r2SCAN+rVV10 on rev-vdW-DF2 geometries predicts that an ordered monolayer of the phosphonic acid C12H27O3P (R-PO(OH)2 → RPO3H* + H*, R = dodecyl, H* on a surface anion) on pristine m-ZrO2(-111) (remark: not checked against measurements; a small difference, which magnifies errors; at one density or more, a proton has passed between the heads, so the equation gives their average form; at one density or more, protons moved, so the layer isn't quite the equation's product) has a reaction energy per added molecule (on going from 2.25 to 4.51 per nm², negative if favourable) of -2.8 eV. HSE06-D3(BJ)//r2SCAN+rVV10 predicts that an inhibitor layer of (dimethylamino)dimethyl(3,3,3-trifluoropropyl)silane (bound by SiMe2(C2H4CF3)(NMe2) + H* → SiC5H10F3* + C2H7N) on methylated amorphous SiO2 as a model for SiOCH, with 2.8 Si–CH3 nm⁻² and 1.4 OH nm⁻² (A = 1.45 nm² per cell) (remark: r2SCAN+rVV10 missed its lab check on layers' densities and losses; another form might fill its gaps; one patch of a glass that a learned potential made; the slab may have a lower form) has a reaction energy per added molecule (from 0 to 0.7 per nm²) of -1.27 eV and a reaction energy per added molecule (from 0.7 to 1.4 per nm²) of 0.19 eV. HSE06-D3(BJ)//r2SCAN+rVV10 gives an inhibitor layer of ethanol (bound by EtOH + OH* → C2H5O* + H2O) on amorphous HfO2 film surface with an areal OH density of 6.7/nm² (A = 1.19 nm² per cell) (remark: r2SCAN+rVV10 missed its lab check on layers' densities and losses; one patch of a glass that a learned potential made) a reaction energy per added molecule (from 5 to 5.9 per nm²) of 0.02 eV and a reaction energy per added molecule (from 5.9 to 6.7 per nm²) of 1.05 eV. r2SCAN+rVV10 on rev-vdW-DF2 geometries predicts that an ordered monolayer of the carboxylic acid C12H24O2 (R-COOH → RCOO* + ½ H2, R = undecyl) on clean copper (100) surface (remark: not checked against measurements; a small difference, which magnifies errors) has a reaction energy per added molecule (on going from 3.94 to 4.51 per nm², negative if favourable) of -1.7 eV and a reaction energy per added molecule (on going from 4.51 to 5.26 per nm², negative if favourable) of -2.3 eV. r2SCAN+rVV10 on rev-vdW-DF2 geometries predicts that an ordered monolayer of the thiol C10H5F17S (R-SH → RS* + ½ H2, R = 1H,1H,2H,2H-perfluorodecyl) on bare Mo(110) (remark: not checked against measurements; a small difference, which magnifies errors) has a reaction energy per added molecule (on going from 2.38 to 2.86 per nm², negative if favourable) of -3.6 eV and a reaction energy per added molecule (on going from 2.86 to 3.58 per nm², negative if favourable) of -2.9 eV. r2SCAN+rVV10 predicts that an inhibitor layer of butylphosphonic acid (bound by BuPO3H2 → PC4H10O3* + ½ H2) on pristine Ru(0001) (A = 1.57 nm² per cell) (remark: this method missed its lab check on layers' densities and losses) has a reaction energy per added molecule (from 3.8 to 4.4 per nm²) of -2.45 eV, a reaction energy per added molecule (from 4.4 to 5.1 per nm²) of -1.81 eV, a reaction energy per added molecule (from 5.1 to 5.7 per nm²) of -1.14 eV and a reaction energy per added molecule (from 5.7 to 6.3 per nm²) of 3.15 eV. r2SCAN+rVV10 on rev-vdW-DF2 geometries predicts that an ordered monolayer of the alcohol C12H26O (R-OH → RO* + H*, R = dodecyl, H* on a surface anion) on bare (0001)-oriented α-Al2O3 substrate (remark: not checked against measurements; a small difference, which magnifies errors) has a reaction energy per added molecule (on going from 2.56 to 3.41 per nm², negative if favourable) of -2.9 eV and a reaction energy per added molecule (on going from 3.41 to 5.11 per nm², negative if favourable) of -2.5 eV. optB88-vdW//r2SCAN+rVV10 predicts that an inhibitor layer of butylamine (bound by BuNH2 → C4H10N* + ½ H2) on pristine W(110) (A = 1.48 nm² per cell) (remark: r2SCAN+rVV10 missed its lab check on layers' densities and losses; this form may be reached only by further steps) has a reaction energy per added molecule (from 4 to 4.7 per nm²) of -1.44 eV, a reaction energy per added molecule (from 4.7 to 5.4 per nm²) of -1.57 eV, a reaction energy per added molecule (from 5.4 to 6.1 per nm²) of -0.94 eV and a reaction energy per added molecule (from 6.1 to 6.7 per nm²) of 1.32 eV. BEEF-vdW on rev-vdW-DF2 geometries gives an ordered monolayer of the sulfonic acid C12H26O3S (R-SO3H → RSO3* + ½ H2, R = dodecyl) on bare (100) surface of TiN (remark: not checked against measurements; a small difference, which magnifies errors) a reaction energy per added molecule (on going from 3.20 to 3.74 per nm², negative if favourable) of 0.0 eV and a reaction energy per added molecule (on going from 3.74 to 4.48 per nm², negative if favourable) of -4.1 eV. r2SCAN+rVV10 predicts that an inhibitor layer of butanal (bound by butanal → C4H8O*, opening a bond of the surface) on a-Si3N4 with an areal density of 4.3 per nm² for NH2 and 4.3 per nm² for NH (A = 1.16 nm² per cell) (remark: this method missed its lab check on layers' densities and losses; one more molecule would fit; one patch of a glass that a learned potential made; the slab has a lower form; this layer may not form) has a reaction energy per added molecule (from 0 to 0.9 per nm²) of -1.64 eV and a reaction energy per added molecule (from 0.9 to 1.7 per nm²) of -1.00 eV. optB88-vdW on rev-vdW-DF2 geometries predicts that an ordered monolayer of the amine C4H11N (R-NH2 → RNH2*, R = butyl) on pristine m-WO3(001) (remark: not checked against measurements; a small difference, which magnifies errors) has a reaction energy per added molecule (on going from 1.84 to 3.69 per nm², negative if favourable) of -2.0 eV. rev-vdW-DF2 predicts that an ordered monolayer of the carboxylic acid C13H10O2 (R-COOH → RCOO* + H*, R = biphenyl-4-yl, H* on a surface anion) on bare (111) surface of Cu2O (remark: not checked against measurements; a non-stoichiometric surface may be more stable; a small difference, which magnifies errors; at one density or more, not every molecule is bonded to the surface; at one density or more, protons moved, so the layer isn't quite the equation's product; at one density or more, includes a rearrangement of the surface) has a reaction energy per added molecule (on going from 3.23 to 4.84 per nm², negative if favourable) of -1.5 eV.